Simulation summary

DFT (r2SCAN) run on CsBa2PuO6 (P21/c) finished: Pu–O nearest-neighbor distance = 1.99 angstrom, Ba–O nearest-neighbor distance = 2.64 angstrom, Cs–O nearest-neighbor distance = 2.81 angstrom
r2SCAN+rVV10 run on Cs4SeF2 (Cmcm, orthorhombic) finished: electron DOS mass mde = 0.42 m₀, conduction-band effective DOS at 300 K = 6.9e+18 cm⁻³, energy separation to the next conduction band = 0.48 eV, hole effective mass mh* = 3.6 m₀, DOS effective mass m*_DOS (holes) = 7.4 m₀, valence-band effective DOS at 300 K = 5e+20 cm⁻³
DFT (r2SCAN) run on Cu2As2O7 (C2/c) finished: magnetization M = 0.00 μB/atom
DFT (r2SCAN) run on Li2Ca2Si5O13 (P-1, triclinic) finished: bulk modulus K = 82 GPa
DFT (r2SCAN) run on Mg2RhPt (Fm-3m) finished: bulk modulus K = 135 GPa
DFT (r2SCAN) run on CsLiCdF4 (P2_1/m, monoclinic) finished: hole effective mass along the c axis = 12 m₀, b-axis hole effective mass = 19 m₀
DFT (r2SCAN) run on Y2Ir3PtAl4 (P-4m2, tetragonal) finished: DOS at the Fermi level (SOC included) = 0.47 per eV per atom, cohesion energy calculated with SO coupling = 5.70 eV atom⁻¹
DFT (r2SCAN) run on MgCo (Fd-3m, cubic) finished: Js = 0.61 T, degree of spin polarisation at the Fermi energy = -51 %
DFT (r2SCAN) run on In2Sn5 (R-3m, rhombohedral) finished: ε″ (interband, 3 eV) = 5.5, ε″ (interband, 5 eV) = 1.3
DFT (r2SCAN) run on La2Pt4AgSn3 (P-4m2, tetragonal) finished: volume-normalised absorption cross-section of a small spherical particle in water over 400–700 nm = 20 μm²/μm³, volume-normalised absorption cross-section of a small spherical particle in water over 700–1350 nm = 7.5 μm²/μm³
r2SCAN+rVV10 shifted to the HSE06 gap run on CdIn2Se2S2 (C2, monoclinic) finished: refractive index in the long-wavelength limit = 2.46, electronic dielectric constant = 6.07, n at 589 nm = 2.74, long-wavelength birefringence = 0.042, birefringence value (Δn) at λ = 589 nm = 0.134, direct optical absorption onset E_onset at 1 μm⁻¹ = 2.19 eV
r2SCAN+U+rVV10 run on CrH2P3O10·2H2O (P2/c) finished: EFG tensor eigenvalue Vzz for Cr = 0.83 ×10²¹ V/m², EFG asymmetry (Cr) = 0.93, magnitude of the Cr quadrupole coupling constant = 3.02 MHz, frequency of the uppermost Cr NQR line = 1.72 MHz